According to r2SCAN meta-GGA, RuRh in P4/mmm (remark: doubtful) has a mixing energy relative to Ru and Rh in the Fm-3m structure of -2.815 meV per atom.
At the r2SCAN meta-GGA level, Ru3Rh in Pm-3m (remark: doubtful) shows a mixing energy relative to Ru and Rh in the Fm-3m structure of -9.129 meV per atom.